Simulation summary

rhombohedral RbNdO2(10-14) covered by fcc Rh(100) was studied in r2SCAN+rVV10 (remark: this method failed a lab check: work of separation), where its W_sep equals 1.24 J/m^2.

Within r2SCAN+rVV10, an Ag(111) coating on In2O3(11−20) (corundum type) (remark: this method failed a lab check: a work of adhesion's change between two substrates) is found to have a W_sep of 1.17 J/m^2, an adhesion work (no more than twice the surface energy of the metal) of 1.17 J/m^2 and a Young contact angle θY of 93.1 degrees.